First-principles data

Se-site-doped 2H-WSe$_{2}$ (P63/mmc) with an atomic ratio O/(Se + O) of 2.08% (6.7×10²⁰ cm⁻³), bulk layered crystal, periodic array of neutral dopants, at the undoped r2SCAN+rVV10 lattice, no spin-orbit coupling | HSE06 on r2SCAN+rVV10 geometries (remark: not checked against measurements) | energy of the conduction valley at 0.25 of the way from K to H relative to the band edge in the undoped host 0.257 eV | doping-induced change in the energy of the electron valley at 0.25 along the K→H line above the conduction band edge -0.080 eV | energy of the K valence-band valley below the valence-band maximum in the undoped host 0.190 eV | doping-induced change in the depth of the K valence valley below the VBM 0.067 eV
W-site-doped 2H-WS$_{2}$ (P63/mmc) with an atomic ratio Zr/(W + Zr) of 4.17% (7.7×10²⁰ cm⁻³), bulk layered crystal, periodic array of neutral dopants, at the undoped r2SCAN+rVV10 lattice, no spin-orbit coupling | TASK on r2SCAN+rVV10 geometries (remark: not checked against measurements; its carriers just fill a band of the ordered array, and might be free in a random alloy) | energy of the conduction valley at 0.25 of the way from K to H relative to the band edge in the undoped host 0.022 eV | doping-induced change in the energy of the electron valley at 0.25 along the K→H line above the conduction band edge 0.042 eV